an extra In atom in amorphous TaN, relaxed from the largest voids, mean over sites by r2SCAN (remark: a learned potential made the glass) → QTAIM charge of In at the saddle point of the hop with the smallest migration barrier 0.34 e, volume assigned to indium by Bader partitioning at the transition state of the lowest-activation-energy hop 19.1 Å³, local magnetic moment of In at the transition state of the lowest-barrier jump 0.0 μB, nearest-neighbor distance of In at the saddle point of the lowest-barrier hop 2.18 Å
zinc-blende InP [F-43m], interstitial H, charge -1, atom: In with 1 H at 2.06 Å and 4 P at 2.56 to 2.74 Å, 2.1 Å from the defect by r2SCAN → QTAIM atomic charge of In in the ground state 0.90 e, change in In Bader charge relative to the perfect crystal 0.08 e
OH-terminated bixbyite In2O3(111) with a bridging OH density of 3.4 nm⁻², surface In atom (bonded to 5 O; 1.5 Å below the adsorbate-free surface's top heavy atom) beside the adsorbed product of the step O-H* + Hf(NEtMe)4 → O-Hf(NEtMe)3* + HNEtMe, areal coverage of 0.56 per square nanometer by r²SCAN on r²SCAN+rVV10 geometries (remark: the product may have lower forms) → Q_Bader of In (ground state) 1.88 e
InGaZnO4 [P2/m], N on O's site next to a vacancy of In, Ga and Zn ordered in rows, charge +2, on the In site with 6 O at 2.15 to 2.21 Å and the O site with 1 Ga at 1.94 Å and 3 In at 2.21 to 2.23 Å by r2SCAN → Bader charge on a single In atom at 3.0 Å from the defect centre 1.89 e, Bader charge on a single O atom at 3.1 Å from the defect centre -1.29 e, average net Bader charge of 2 oxygen atoms at a distance of 3.3 Å from the defect centre -1.25 e, Bader charge on a single O atom at 3.4 Å from the defect centre -1.27 e, Bader charge on a single Ga atom at 3.4 Å from the defect centre 1.93 e, Bader charge on a single In atom at 3.5 Å from the defect centre 1.93 e
silanol-terminated SiO2 (α-cristobalite, (101) face) with 4.9 single ≡Si–OH sites per nm², In atom (in C2H8HfInO3; bonded to 2 C and 2 O) of the adsorbed product of the step Hf-O-H* + InMe3 → Hf-O-InMe2* + CH4 (earlier: HfCl4 binds at O-H and loses Cl as HCl, then H2O replaces the grafted group's Cl with OH, releasing HCl (three times)), areal coverage of 0.61 per square nanometer by r²SCAN on r²SCAN+rVV10 geometries (remark: the product may have lower forms) → Q_Bader of In (ground state) 1.39 e, net Bader charge of the core-ionized indium atom, core-hole charge included 1.79 e, adsorbate's uptake of Bader electrons in response to core ionisation (overstates the charge transfer) 0.11